Computed values

SnP3/β-Ga2O3(100) metal-semiconductor junction by r2SCAN with HSE06 band edges (remark: this method failed its lab check) -> electron barrier 0.69 eV, hole barrier 3.49 eV
C54-TiSi2(311)/Si(111) by DFT (r2SCAN) (remark: an idealized interface; this method failed its lab check) -> electron barrier 0.29 eV, hole barrier 0.49 eV
P-3m1 HfTe2(0001)/I4_1/amd TbVO4(110) Schottky contact by r2SCAN+rVV10 with HSE06 band edges (remark: this method failed a lab check: a barrier's change between two metals on one substrate; 4f levels left out) -> electron barrier 0.57 eV, hole barrier 3.89 eV
Au(111) on Ta2O5(111) (B-type pentoxide structure) by r2SCAN+rVV10 with HSE06 band edges -> electron barrier 1.72 eV; vs experiment: Au on Ta2O5: Schottky barrier for electrons = 1.6 eV (film, 298 K, gas-anodized oxide, Schottky emission)